{"compound": "ScCu₂GaO₄", "space_group": "P-3m1", "system": "-1.5% equibiaxial strain in (0001)", "method": "GGA-PBE", "conduction-band effective mass [m0]": 0.47}